Simulation summary

rhombohedral Lu₂PbI₂ (R3̄m)
functional: HISS
calculated direct band gap: 1.323 eV

tetragonal KCuGaBO₄ (I4̄)
functional: r²SCAN+D4
calculated direct band gap: 1.306 eV

trigonal Ba₂ZnF₆ (P3̄m1)
functional: HISS
calculated direct band gap: 9.473 eV

LaAlCO (R-3m)
functional: rSCAN
calculated direct band gap: 0.623 eV

tetragonal Cu₂AlBSe₄ (I4̄), -1.5% [001] uniaxial strain
functional: evGW0@PBEsol
calculated direct band gap: 2.352 eV

monoclinic Cu₂In₂S₃Te (C2), under +3.6% shear between [100] and [010]
functional: rev-vdW-DF2
remark: doubtful: the gap is so narrow that the bands may be crossed or inverted
calculated direct band gap: 0.084 eV

monoclinic Al₄InNPAs₃ (Cm)
functional: AM05
calculated direct band gap: 0.712 eV

trigonal InGa₂N₃ (P3m1)
functional: MN15-L
calculated direct band gap: 0.678 eV

tetragonal Cu₄TiTe₄ (I4̄2m)
functional: TPSS
calculated direct band gap: 1.208 eV

post-perovskite MgSiO₃, uniaxially strained by +2% along [010], zero transverse strain
functional: GGA-PBEsol
calculated direct band gap: 4.686 eV
measured: unstrained MgSiO3 (enstatite, Pbca): band gap 8.8 eV (300 K, normal-incidence specular reflectance)

orthorhombic LiGaSSe (I2₁2₁2₁)
functional: r²SCANh
calculated direct band gap: 3.787 eV

monoclinic P₂Se (P2₁/m)
functional: r²SCAN+rVV10
calculated direct band gap: 0.597 eV

rhombohedral Sr₂AuN (R3̄m)
functional: r²SCAN0
calculated direct band gap: 2.296 eV

trigonal Sr₂TeCl₂ (P3̄m1)
functional: TASK
calculated direct band gap: 5.077 eV

PbCd4Se5 (Imm2), +3.6% shear strain between [100] and [010]
functional: HSE06 hybrid DFT
calculated direct band gap: 2.158 eV
energy difference ΔE with respect to the unstrained lattice: 0.907 meV atom⁻¹
shear stress: 0.261 GPa

orthorhombic BaPbTi₂O₆ (Pmm2)
functional: r2SCAN meta-GGA
calculated direct band gap: 2.574 eV

rhombohedral Ga₅P₃Sb₂ (R3m)
functional: HSE06 hybrid DFT
calculated direct band gap: 0.269 eV

NaAlSe2 (C2/c), +1.6% biaxial strain in the (001) plane, other dimensions held
functional: HISS
calculated direct band gap: 4.016 eV

rhombohedral MgZn₄SeTe₄ (R3m)
functional: r²SCAN+D4
calculated direct band gap: 1.277 eV

orthorhombic La₂Al₂O₂Se₃S (Pmc2₁), lattice parameters set to La₂Ga₂O₂Se₃S values
functional: r2SCAN meta-GGA
calculated direct band gap: 1.971 eV

rhombohedral Cd₂BiSbO₆ (R3̄), lattice parameters set to Zn₂BiSbO₆ values
functional: DFT-LDA
calculated direct band gap: 2.266 eV

Ag4SiGeSe6 (Cm), on the lattice of Ag4SiGeS6
functional: HSE06 hybrid DFT
calculated direct band gap: 0.841 eV

orthorhombic S (C222₁), (001) biaxial strain, ε = +1.5%
functional: DD-RSH-CAM
remark: doubtful: the k-points may have missed a band edge, or a crossing of bands
calculated direct band gap: 3.687 eV

tetragonal CsAgHgSe₂ (I4̄m2)
functional: r²SCAN0
calculated direct band gap: 1.928 eV

K2HSBr (P21/m)
functional: HSE06 hybrid DFT
calculated direct band gap: 4.546 eV

trigonal SrAg₂Te₂ (P3̄m1)
functional: HSE06 hybrid DFT
calculated direct band gap: 1.722 eV

rhombohedral ScZn₃GaO₆ (R3m)
functional: HSE06 hybrid DFT
calculated direct band gap: 3.405 eV

wurtzite CdS (P6₃mc)
functional: B3PW91
calculated direct band gap: 2.514 eV
measured: band gap 2.4 eV (greenockite)

rhombohedral CdIn₄P₄Se (R3m), under +3.6% shear between [11̄00] and [112̄0]
functional: HSE06 hybrid DFT
calculated direct band gap: 1.101 eV
energy difference ΔE with respect to the unstrained lattice: 3.718 meV atom⁻¹
shear stress: 1.258 GPa

tetragonal AgCuCdSiTe₄ (I4̄)
functional: r2SCAN meta-GGA
calculated direct band gap: 0.623 eV

tetragonal InAl₂P₂Sb (I4̄m2), pressurized to 8 GPa
functional: PBEsol+D3
calculated direct band gap: 0.906 eV

orthorhombic Mg₃CdO₄ (Pmm2)
functional: rSCAN
calculated direct band gap: 2.681 eV